Calculated properties

1. NaZn2GaS4 in I-42m: r²SCAN shifted to the HSE06 gap refractive index at 589 nm (E ⊥ c) 2.28, RI at 589 nm (along c) 2.27
2. TlAl(CO3)2 in R-3: r²SCAN shifted to the HSE06 gap refractive index at 589 nm (E ⊥ c) 1.85, RI at 589 nm (along c) 1.69
3. Rb2SiH4 in P21/m: r²SCAN shifted to the HSE06 gap index of refraction at 589 nm along a principal axis tilted 3° from a 1.76, refractive index n along [010] at λ = 589 nm 1.76, index of refraction at 589 nm almost perpendicular to the ab-plane 1.79
4. Cs2KAlBi2 in Ibam: r²SCAN+rVV10 shifted to the HSE06 gap a-axis refractive index at 589 nm 3.49, refractive index n along [010] at λ = 589 nm 3.14, RI at 589 nm (along c) 3.63
5. Sr6ZnTc2O12 in C2/m: r²SCAN shifted to the HSE06 gap index of refraction at 589 nm along a principal axis tilted 45° from a 1.27, refractive index along c* at a wavelength of 589 nm 2.21, RI at 589 nm (vibration direction 45° from b) 2.36
6. Ba2MnP2 in Ibam: r²SCAN+rVV10 shifted to the HSE06 gap a-axis refractive index at 589 nm 3.19, refractive index n along [010] at λ = 589 nm 3.06, RI at 589 nm (along c) 4.06
7. HgHfS2 in R3m: r²SCAN+rVV10 shifted to the HSE06 gap refractive index at 589 nm (E ⊥ c) 3.46, RI at 589 nm (along c) 2.89
8. Rb3Mg2PaSe6 in C2/m: r²SCAN+rVV10 shifted to the HSE06 gap refractive index along c* at a wavelength of 589 nm 2.28, refractive index n along [010] at λ = 589 nm 2.43, a-axis refractive index at 589 nm 2.43
9. La2AgCuO2Te2 in P-4m2: r²SCAN shifted to the HSE06 gap refractive index at 589 nm (E ⊥ c) 2.93, RI at 589 nm (along c) 2.92
10. KHgMnBr5 in C2/c: r²SCAN+U+rVV10 shifted to the HSE06 gap index of refraction at 589 nm approximately perpendicular to the bc-plane 2.00, refractive index n along [010] at λ = 589 nm 2.03, n(589 nm) at 5° from c 2.13
11. Cs3AuHF in P2_1/m: r²SCAN+rVV10 shifted to the HSE06 gap RI at 589 nm (along c) 1.91, refractive index along a* (λ = 589 nm) 1.93, refractive index n along [010] at λ = 589 nm 1.99
12. BiAsN in C2/m: r²SCAN shifted to the HSE06 gap + spin-orbit coupling (remark: The value of refractive_index_at_long_wavelengths lies beyond what a crystal can have, so it's doubtful) a-axis refractive index at 589 nm 0.81, refractive index n along [010] at λ = 589 nm 0.84, refractive index along c* at a wavelength of 589 nm 2.86
13. Ba3CdPtO6 in R-3c: r²SCAN shifted to the HSE06 gap refractive index at 589 nm (E ⊥ c) 2.15, RI at 589 nm (along c) 2.27
14. LiMn2(PO4)2 in P2_1: r²SCAN+U shifted to the HSE06 gap n(589 nm) at 4° from c 0.21, refractive index n along [010] at λ = 589 nm 0.92, index of refraction at 589 nm approximately perpendicular to the bc-plane 1.80
15. CsVMoO6 in P3: r²SCAN shifted to the HSE06 gap refractive index at 589 nm (E ⊥ c) 2.23, RI at 589 nm (along c) 1.87
16. CmSCl in P2_1/c: r²SCAN+rVV10 shifted to the HSE06 gap refractive index along a* (λ = 589 nm) 2.19, RI at 589 nm (along c) 2.34, refractive index n along [010] at λ = 589 nm 2.36
17. CaNp2Cl8 in C2/m: r²SCAN+rVV10 shifted to the HSE06 gap n(589 nm) at 36° from c 1.81, index of refraction at 589 nm along a principal axis tilted 36° from a 1.87, refractive index n along [010] at λ = 589 nm 1.96
18. K4CdAsP in R3m: r²SCAN+rVV10 shifted to the HSE06 gap refractive index at 589 nm (E ⊥ c) 2.49, RI at 589 nm (along c) 3.48
19. RbCu2HfCl8 in P-1: r²SCAN+rVV10 shifted to the HSE06 gap n(589 nm) at 13° from c 1.68, RI at 589 nm (vibration direction 27° from b) 1.73, index of refraction at 589 nm approximately perpendicular to the bc-plane 1.88
20. MoMn2P12 in C2/c: r²SCAN shifted to the HSE06 gap index of refraction at 589 nm along a principal axis tilted 41° from a 4.72, n(589 nm) at 15° from c 4.83, refractive index n along [010] at λ = 589 nm 4.88
21. K3Li(SeO3)2 in P-3m1: r²SCAN shifted to the HSE06 gap refractive index at 589 nm (E ⊥ c) 1.75, RI at 589 nm (along c) 1.62
22. C9H6CrO3 in P21/m: r²SCAN+rVV10 shifted to the HSE06 gap refractive index n along [010] at λ = 589 nm 1.94, index of refraction at 589 nm along a principal axis tilted 27° from a 1.96, n(589 nm) at 17° from c 2.09
23. CaEu(CN2)Cl2 in Cm: r²SCAN shifted to the HSE06 gap n(589 nm) at 25° from c 1.76, refractive index n along [010] at λ = 589 nm 1.79, index of refraction at 589 nm along a principal axis tilted 17° from a 2.01
24. Rb2SrThO4 in P2/m: r²SCAN shifted to the HSE06 gap n(589 nm) at 37° from c 1.79, refractive index n along [010] at λ = 589 nm 1.84, index of refraction at 589 nm along a principal axis tilted 19° from a 1.86
25. Li2Y2PaSe6 in C2/m: r²SCAN+rVV10 shifted to the HSE06 gap index of refraction at 589 nm almost perpendicular to the ab-plane 2.43, index of refraction at 589 nm along a principal axis tilted 4° from a 2.71, refractive index n along [010] at λ = 589 nm 2.71
26. In5IBr4 in C2/m: r²SCAN+rVV10 shifted to the HSE06 gap n(589 nm) at 45° from c 3.17, index of refraction at 589 nm along a principal axis tilted 20° from a 3.39, refractive index n along [010] at λ = 589 nm 3.50
27. anticotunnite Li2O: r²SCAN shifted to the HSE06 gap a-axis refractive index at 589 nm 1.66, refractive index n along [010] at λ = 589 nm 1.66, RI at 589 nm (along c) 1.67 [experiment: Li2O (Fm-3m): refractive index 1.64 (at 590 nm); Li2O (cubic, Fm-3m): refractive index 1.644 (at 589 nm, 298 K)]
28. In2TeO6 in P42/mnm: r²SCAN shifted to the HSE06 gap refractive index at 589 nm (E ⊥ c) 1.98, RI at 589 nm (along c) 2.04
29. Cu3(PO4)2 in P-3m1: r²SCAN shifted to the HSE06 gap refractive index at 589 nm (E ⊥ c) 1.75, RI at 589 nm (along c) 1.84
30. Bi4GeTe7 in P-3m1: r²SCAN+rVV10 shifted to the HSE06 gap refractive index at 589 nm (E ⊥ c) 7.03, RI at 589 nm (along c) 7.86
31. BaBiNbO6 in P-31c: r²SCAN shifted to the HSE06 gap refractive index at 589 nm (E ⊥ c) 2.23, RI at 589 nm (along c) 2.00
32. AcI2Cl in Cmcm: r²SCAN+rVV10 shifted to the HSE06 gap a-axis refractive index at 589 nm 2.10, refractive index n along [010] at λ = 589 nm 2.02, RI at 589 nm (along c) 2.16